Computed values

Within hybrid DFT (HSE06), ordered Ta₀.₂₅Nb₀.₇₅ in P4/nmm is found to have a formation enthalpy of 0.00 eV/atom.
SnMnS₄ in P2/m was studied in r2SCAN+rVV10, where its formation enthalpy equals -0.70 eV/atom.